Q: What does transition-state theory on rev-vdW-DF2//r2SCAN+rVV10 give for the reaction SiH4(g) + Cl* → H* + SiH3Cl(g) (exchange with a surface group; the two bonds swap partners) at a surface Si atom on Cl-terminated Si(001)-(2×1) under +3.0% biaxial strain (2.51 nm² supercell) (remark: not checked against measurements)?
A: The common logarithm of the barrier-crossing frequency per free site, in s⁻¹, from the gas at 1 Torr and 400 °C is -7.0, the common logarithm of the barrier-crossing frequency per free site, in s⁻¹, from the gas at 1 Torr and 600 °C is -4.6, the common logarithm of the barrier-crossing frequency per free site, in s⁻¹, from the gas at 1 Torr and 800 °C is -3.1 and the common logarithm of the barrier-crossing frequency per free site, in s⁻¹, from the gas at 1 Torr and 1000 °C is -2.0.